First-principles data

[r2SCAN meta-GGA] TiNbGe (space group I4/mmm) (remark: without LO-TO splitting): top optical phonon = 309 cm⁻¹
[HSE06+D3(BJ)] TiPt2S2Se4 (space group P3m1) (remark: doubtful: it includes the strain energy of another functional's geometry): energy of formation = -0.75 eV per atom
[DD-r2SCANH] layered antiperovskite Li7O2Br3 (space group I4/mmm): computed band gap = 7.50 eV
[r2SCAN+D3(BJ)] ordered CdBr0.75Cl1.25 (space group Pm): highest zone-centre vibration of the computed cell = 229.5 cm⁻¹, energy of mixing from CdBr2 and CdCl2 in the R-3m structure = 3.085 meV/atom
[SCAN0] Mn2CdHgS3Se (space group Pm), on the lattice of Zn2CdHgS3Se: computed band gap = 2.23 eV
[HISS] SnPbGe2Si8 (space group P1): volume = 22.5 Å³ per atom
[DFT (PBEsol)] PbZrO3 (space group P21/m), at 16 GPa: static permittivity = 23.8 [expt.: PbZrO3 (Pbam) at ambient pressure: static permittivity = 200 (ceramic, at 1 MHz)]
[HSE06 hybrid DFT] ordered Mg0.25Cd0.25Zn0.5 (space group Cmmm) (remark: doubtful: it includes the strain energy of another functional's geometry): energy of formation = 0.03 eV per atom
[AFQMC] Ba2SiO4 (space group I4/mmm): cohesive energy = 5.710 eV/atom
[HSE06 hybrid DFT] RbK3Zn2As2H2 (space group Pm), -1.2% uniaxial strain along [001]: computed band gap = 2.36 eV
[DFT (PBEsol)] Mg3BN3 (space group P63/mmc), -2% biaxial strain in the (0001) plane: lowest optical phonon at the zone centre (negative if imaginary) = 49.25 cm⁻¹
[PBEsol+DMFT] Ta3W2Ru (space group P4/mmm): largest lasting moment of a d shell in the paramagnet = 0.065 μB, largest instantaneous moment of a d shell = 1.494 μB, mass enhancement of the quasiparticles = 1.025